{"compound": "VSn2TaTe5Se3", "space_group": "Pm", "method": "vdW-DF-cx", "remark": "doubtful: it includes the strain energy of another functional's geometry", "formation energy per atom [eV atom⁻¹]": -0.31}